Simulation summary

CaRh2GaSi in I4mm, tetragonal by DFT (r2SCAN) -> lattice constant a 4.153 Å, c-axis lattice parameter 10.07 Å